Simulation summary

When Na<sub>24</sub>Er<sub>7</sub>SbBr<sub>48</sub> (P-1) is calculated with r2SCAN+rVV10, the shear modulus is 10 GPa and the Young's modulus is 27 GPa. When PtIn31Te16Se32 (Cm) is calculated with r2SCAN+rVV10, the shear modulus is 11 GPa and the Young's modulus is 28 GPa. We ran DFT (PBEsol) on TaPd (P4/nmm) and found that its shear modulus is 74 GPa and its Young's modulus is 200 GPa. We ran DFT (r2SCAN) on Heusler ScCu<sub>2</sub>Ga and found that its shear modulus is 46 GPa and its Young's modulus is 122 GPa. We ran r2SCAN+rVV10 on Ca3Sb2Te2S4 (R-3m) and found that its shear modulus is 25 GPa and its Young's modulus is 63 GPa. When TaNi<sub>3</sub>Pt<sub>4</sub> (I4/mmm) is calculated with DFT (r2SCAN), the shear modulus is 103 GPa and the Young's modulus is 270 GPa. When Ba<sub>3</sub>Zr<sub>2</sub>O<sub>6</sub> (I4/mmm) is calculated with DFT (r2SCAN), the shear modulus is 61 GPa and the Young's modulus is 152 GPa. We ran DFT (r2SCAN) on Y<sub>5</sub>Re<sub>2</sub>O<sub>12</sub> (C2/m) and found that its shear modulus is 81 GPa and its Young's modulus is 211 GPa. We ran DFT (r2SCAN) on HfWN<sub>2</sub> (Pnma) and found that its shear modulus is 175 GPa and its Young's modulus is 443 GPa. When Ba<sub>3</sub>V<sub>4</sub>O<sub>13</sub> (C2/c) is calculated with r2SCAN+U, the shear modulus is 15 GPa and the Young's modulus is 41 GPa. We ran DFT (PBEsol) on PrAl2Si2 (P-3m1) and found that its shear modulus is 40 GPa and its Young's modulus is 104 GPa. We ran r2SCAN+rVV10 on Cs<sub>2</sub>MnBr<sub>5</sub> (P4/mmm) and found that its shear modulus is 8 GPa and its Young's modulus is 19 GPa.